{"compound": "a-InGaZnO₄ (low density, 4.75 g/cc)", "system": "Ga atom (bonded to 4 O; 3.84 Å from the defect) at an O vacancy (charge 0; the missing O was bonded to 1 In and 2 Ga; nearest metals In at 1.6 Å, Ga at 1.6 Å, Ga at 2.5 Å, Ga at 3.3 Å and Ga at 3.6 Å)", "method": "r2SCAN meta-GGA", "remark": "not checked against measurements; a learned potential made the glass; includes a lasting rearrangement of the glass; with the core hole its sign may differ", "initial-state Ga 1s binding-energy shift (relative to its element's mean in the defect-free film) [eV]": -0.13, "initial-state Ga 1s binding-energy shift (relative to the same atom without the defect) [eV]": -0.51}